{"compound": "Ba2CuTeO6", "space_group": "C2/m", "system": "neutral Te-site vacancy (site 1 of 2), supercell of 40 atoms", "method": "DFT-HSE06", "calculated width of the largest electronic gap close to E_F [eV]": 1.343, "calculated HOMO-LUMO gap [eV]": 1.343, "M_tot per cell [μ_B]": 2, "maximum local spin moment [μ_B]": 0.718}
{"compound": "Ag5InF8", "space_group": "I-4", "method": "DD-RSH-CAM", "calculated width of the largest electronic gap close to E_F [eV]": 4.057, "calculated HOMO-LUMO gap [eV]": 4.057}
{"compound": "MgHg3Se4", "space_group": "P-43m", "system": "substitutional Bi impurity at the Se site, substituted fraction x = 1/16", "method": "DFT-HSE06", "calculated width of the largest electronic gap close to E_F [eV]": 0.318, "calculated HOMO-LUMO gap [eV]": 0.000}
{"compound": "InBiTe2", "space_group": "R3m", "system": "Tl substituting for In, 1 in 7", "method": "DFT-HSE06", "calculated width of the largest electronic gap close to E_F [eV]": 0.590, "calculated HOMO-LUMO gap [eV]": 0.590}